Computed values

compound & case & theory & remark & result \\
\hline
amorphous InGaZnO_x (In/Ga/Zn molar ratio 1/1/2) & 10 non-hydroxyl O atoms (those within 4 Å of the defect) at interstitial H (charge -1; as a hydroxyl; nearest metals Zn at 2.4 Å, Ga at 2.6 Å, Ga at 2.7 Å, Zn at 3.0 Å and Ga at 3.0 Å) & DFT (r2SCAN) & not checked against measurements; a learned potential made the glass; metals trap two of the electrons, and in HSE06 such forms are almost never as stable as charge +1; without the cell's charged background, about 0.2 eV higher per unit of positive charge & initial-state ⟨E_B(defect) − E_B(no defect)⟩ for the O 1s level of the same atoms -0.17 eV \\
amorphous ternary oxide containing gallium and zinc in a mole ratio of 1 to 1 & 14 non-hydroxyl O atoms (those within 4 Å of the defect) at interstitial H (charge +1; as a hydroxyl; nearest metals Ga at 2.3 Å, Zn at 2.3 Å, Ga at 2.4 Å, Ga at 2.6 Å and Zn at 2.8 Å) & DFT (r2SCAN) & not checked against measurements; a learned potential made the glass; without the cell's charged background, about 0.2 eV higher per unit of positive charge & initial-state ⟨E_B(defect) − E_B(no defect)⟩ for the O 1s level of the same atoms 0.20 eV \\
HfO2/GaAs(110) interface & model's 3 O atoms bonded to two Hf in the amorphous HfO2 in a stack & PBEsol on HSE06 geometries & atoms' shifts narrowly missed their lab check; one small model of the interface & avg. initial-state O 1s CLS vs. mean BE in the a-HfO2 interior -0.54 eV; lowest value of the initial-state O 1s core-level shift (CLS) with the mean line inside the a-HfO2 layer taken as zero -0.67 eV; max. initial-state O 1s BE shift (vs. mean BE inside the a-HfO2) -0.36 eV \\
amorphous InGaZnO_x (In/Ga/Zn molar ratio 3/2/1) & 12 O atoms (those within 4 Å of the defect) at interstitial H (charge -1; as H on metal; nearest metals In at 1.7 Å, Zn at 2.8 Å, In at 3.1 Å, Ga at 3.2 Å and Ga at 3.2 Å) & DFT (r2SCAN) & not checked against measurements; a learned potential made the glass; usually not the lowest form at this charge; without the cell's charged background, about 0.2 eV higher per unit of positive charge & initial-state ⟨E_B(defect) − E_B(no defect)⟩ for the O 1s level of the same atoms -0.19 eV \\
non-crystalline InGaZnO4 formed by cooling at 270 kelvin per picosecond & 13 O atoms (those within 4 Å of the defect) at an O vacancy holding one H (charge -1; as H on metal; the missing O was bonded to 1 In, 1 Ga and 2 Zn; nearest metals Zn at 1.8 Å, In at 2.0 Å, Ga at 2.2 Å, Zn at 2.3 Å and In at 3.4 Å) & DFT (r2SCAN) & not checked against measurements; a learned potential made the glass; it may ionize in a larger cell; metals trap two of the electrons, and in HSE06 such forms are almost never as stable as charge +1; includes a lasting rearrangement of the glass; without the cell's charged background, about 0.2 eV higher per unit of positive charge & initial-state ⟨E_B(defect) − E_B(no defect)⟩ for the O 1s level of the same atoms -0.25 eV \\
amorphous InGaZnO_x (In/Ga/Zn molar ratio 1/3/6) & 84 O atoms, no defects, quench #3 & DFT (r2SCAN) & not checked against measurements; a learned potential made the glass & mean O 1s core-level binding-energy shift in the initial-state approximation for the 13 sites coordinated by 2 Ga and 1 Zn, referenced to the mean of all O sites 0.10 eV; mean O 1s core-level binding-energy shift in the initial-state approximation for the 3 sites coordinated by 2 Ga and 2 Zn, referenced to the mean of all O sites 0.70 eV; O 1s XPS binding energy shift from the all-O average (initial-state approximation, mean of the 3 sites coordinated to 3 Ga) 0.54 eV; mean O 1s core-level binding-energy shift in the initial-state approximation for the 13 sites coordinated by 1 Ga and 2 Zn, referenced to the mean of all O sites -0.18 eV; mean O 1s core-level binding-energy shift in the initial-state approximation for the 14 sites coordinated by 1 Ga and 3 Zn, referenced to the mean of all O sites 0.11 eV; average initial-state O 1s binding energy shift of the 5 atoms coordinated by 1 In, 1 Ga and 1 Zn relative to the overall O average -0.16 eV \\
amorphous InGaZnO_x (In/Ga/Zn molar ratio 2/1/1) & 12 non-hydroxyl O atoms (those within 4 Å of the defect) at interstitial H (charge +1; as a hydroxyl; nearest metals Ga at 2.5 Å, Zn at 2.6 Å, In at 2.7 Å, Zn at 2.8 Å and In at 3.0 Å) & DFT (r2SCAN) & not checked against measurements; a learned potential made the glass; includes a lasting rearrangement of the glass; without the cell's charged background, about 0.2 eV higher per unit of positive charge & initial-state ⟨E_B(defect) − E_B(no defect)⟩ for the O 1s level of the same atoms 0.13 eV \\
SiO2 on Si(001) (model 3) & model's 68 O atoms bonded to two Si in the amorphous SiO2 in a stack & PBEsol on HSE06 geometries & atoms' shifts narrowly missed their lab check; one small model of the interface & avg. initial-state O 1s CLS vs. mean BE in the a-SiO2 interior 0.04 eV; lowest value of the initial-state O 1s core-level shift (CLS) with the mean line inside the a-SiO2 layer taken as zero -0.26 eV; max. initial-state O 1s BE shift (vs. mean BE inside the a-SiO2) 0.37 eV \\
amorphous InGaZnO_x (In/Ga/Zn molar ratio 3/1/1) & 11 O atoms (those within 4 Å of the defect) at interstitial H (charge -1; as H on metal; nearest metals Ga at 1.7 Å, In at 1.8 Å, Zn at 2.7 Å, In at 3.2 Å and In at 3.3 Å) & DFT (r2SCAN) & not checked against measurements; a learned potential made the glass; usually not the lowest form at this charge; without the cell's charged background, about 0.2 eV higher per unit of positive charge & initial-state ⟨E_B(defect) − E_B(no defect)⟩ for the O 1s level of the same atoms -0.20 eV \\
amorphous In-Ga oxide (In:Ga = 2:1) & 12 non-hydroxyl O atoms (those within 4 Å of the defect) at interstitial H (charge -1; as a hydroxyl; nearest metals Ga at 2.4 Å, In at 2.5 Å, Ga at 2.6 Å, In at 2.6 Å and In at 2.7 Å) & DFT (r2SCAN) & not checked against measurements; a learned potential made the glass; metals trap two of the electrons, and in HSE06 such forms are almost never as stable as charge +1; without the cell's charged background, about 0.2 eV higher per unit of positive charge & initial-state ⟨E_B(defect) − E_B(no defect)⟩ for the O 1s level of the same atoms 0.04 eV \\
glassy In2O3 & 13 O atoms (those within 4 Å of the defect) at interstitial H (charge -1; as H on metal; nearest metals In at 1.8 Å, In at 2.0 Å, In at 2.2 Å, In at 3.0 Å and In at 3.4 Å) & DFT (r2SCAN) & not checked against measurements; a learned potential made the glass; usually not the lowest form at this charge; includes a lasting rearrangement of the glass; without the cell's charged background, about 0.2 eV higher per unit of positive charge & initial-state ⟨E_B(defect) − E_B(no defect)⟩ for the O 1s level of the same atoms -0.11 eV \\
amorphous InGaZnO_x (In/Ga/Zn molar ratio 4/2/3) & 18 O atoms (those within 4 Å of the defect) at an O vacancy holding two H (charge 0; as two H on metals; the missing O was bonded to 4 In; nearest metals In at 2.1 Å, In at 2.2 Å, In at 2.6 Å, In at 2.6 Å and In at 3.3 Å) & DFT (r2SCAN) & not checked against measurements; a learned potential made the glass & initial-state ⟨E_B(defect) − E_B(no defect)⟩ for the O 1s level of the same atoms 0.05 eV \\
amorphous Ga-Zn oxide (Ga:Zn = 5:1) & 15 O atoms (those within 4 Å of the defect) at an O vacancy holding one H (charge -1; as H on metal; the missing O was bonded to 3 Ga; nearest metals Ga at 1.5 Å, Ga at 1.7 Å, Ga at 2.1 Å, Ga at 3.2 Å and Ga at 3.4 Å) & DFT (r2SCAN) & not checked against measurements; a learned potential made the glass; metals trap two of the electrons, and in HSE06 such forms are almost never as stable as charge +1; without the cell's charged background, about 0.2 eV higher per unit of positive charge & initial-state ⟨E_B(defect) − E_B(no defect)⟩ for the O 1s level of the same atoms -0.09 eV \\
amorphous ternary oxide containing indium and gallium in a mole ratio of 1 to 2 & 14 non-hydroxyl O atoms (those within 4 Å of the defect) at interstitial H (charge +1; as a hydroxyl; nearest metals Ga at 2.5 Å, Ga at 2.6 Å, In at 2.7 Å, Ga at 2.7 Å and In at 2.9 Å) & DFT (r2SCAN) & not checked against measurements; a learned potential made the glass; includes a lasting rearrangement of the glass; without the cell's charged background, about 0.2 eV higher per unit of positive charge & initial-state ⟨E_B(defect) − E_B(no defect)⟩ for the O 1s level of the same atoms 0.20 eV \\
amorphous ternary oxide containing indium and zinc in a mole ratio of 1 to 3 & 18 O atoms (those within 4 Å of the defect) at an O vacancy holding one H (charge -1; as H on metal; the missing O was bonded to 3 In and 1 Zn; nearest metals In at 1.7 Å, Zn at 2.0 Å, Zn at 2.2 Å, Zn at 2.7 Å and Zn at 3.0 Å) & DFT (r2SCAN) & not checked against measurements; a learned potential made the glass; it may ionize in a larger cell; metals trap two of the electrons, and in HSE06 such forms are almost never as stable as charge +1; without the cell's charged background, about 0.2 eV higher per unit of positive charge & initial-state ⟨E_B(defect) − E_B(no defect)⟩ for the O 1s level of the same atoms 0.03 eV \\
amorphous ternary oxide containing indium and zinc in a mole ratio of 2 to 1 & 12 O atoms (those within 4 Å of the defect) at an O vacancy (charge +2; the missing O was bonded to 3 In and 1 Zn; nearest metals Zn at 1.9 Å, In at 2.3 Å, In at 2.6 Å, In at 2.7 Å and In at 3.2 Å) & DFT (r2SCAN) & not checked against measurements; a learned potential made the glass; without the cell's charged background, about 0.2 eV higher per unit of positive charge & initial-state ⟨E_B(defect) − E_B(no defect)⟩ for the O 1s level of the same atoms 0.24 eV \\